Simulation summary

K2CoTe3O12 [R-3m] by r2SCAN meta-GGA => formation energy -1.26 eV per atom
AgOs2O2Br6 [Cm, #8] by r²SCAN+rVV10 => daylight through a 10 nm film 59 %
Ag2AuAl [I4/mmm, #139], Mössbauer signal from 197Au nuclei by r2SCAN meta-GGA => quadrupole splitting (Au) -1.48 mm/s, field gradient Vzz (Au) -14.0 ×10²¹ V/m², field gradient's asymmetry (Au) 0.00
Si covered by amorphous Al0.9Hf0.1O1.55 by r2SCAN meta-GGA (remark: a learned potential made the glass; this method failed its lab check) => insulator density 3.883 g/cm³, insulator's optical permittivity 2.891
CrOF [P2_1/c, #14] by r²SCAN with spin–orbit coupling => orbital moments (spins along [1 0 0.26], Cr) -0.024 μB
Mo8Mn [I4/mmm, #139] by r²SCAN with spin–orbit coupling => magnetic anisotropy constant -0.28 MJ/m³, magnetic anisotropy energy -0.24 meV per magnetic atom
Au3In/InGaAs2(110) stack by r2SCAN meta-GGA => interface energy 0.32 J/m²
C12H2AgBr2N4 [P-1, #2] by HSE06 with spin–orbit coupling => undoped Seebeck coefficient with scattering by density of states (300 K) -125 μV/K
BaAs2O6 [C2/c, #15], tungsten-for-arsenic substitution (WAs), 4e site at (0, 0.69, 0.25), most favorable growth conditions for the defect by r²SCAN with HSE06 band edges => formation energy with Fermi level in mid gap 0.84 eV
P3Te2O12 [R-3, #148] by r2SCAN meta-GGA => volume 13.8 Å³ per atom
PtOF2 [Pca2_1, #29], nickel-for-platinum substitution (NiPt) by HSE06 hybrid DFT (remark: further charges may be stable) => transition level above valence band (0/-1) 0.71 eV, transition level below conduction band (0/-1) 1.70 eV
SrIrPdGa2 [I-4m2] by r2SCAN meta-GGA => field gradient Vzz (Ir) 2.81 ×10²¹ V/m², field gradient's asymmetry (Ir) 0.00